Computed values

With r2SCAN ΔSCF on r2SCAN+rVV10 geometries, we obtain for a C atom (in C8H14HfNO; bonded to 3 H and N; one of 2 alike) of the adsorbed product of the step O-Hf(C5H5)(NMe2)2* + MeOH → O-Hf(C5H5)(NMe2)(OMe)* + HNMe2 (earlier: HfCp(NMe2)3 binds at O-H and loses NMe2 as HNMe2) on α-cristobalite SiO$_2$(101) surface with 4.9 single silanol groups per nm² (adsorbed at an areal density of 0.61/nm²) (remark: not checked against measurements; the product may have lower forms) a carbon 1s binding energy relative to that of C bonded to 3 H and one N in cyclopentadienyl tris(dimethylamino)hafnium vapour of 0.13 eV, a C 1s XPS binding energy shift due to initial-state effects, relative to C attached to 3 H and N in HfCp(NMe2)3 precursor vapor of 0.66 eV and a final-state contribution to the C 1s core-level shift relative to C bonded to 3 H and N in gas-phase HfCp(NMe2)3 of -0.53 eV.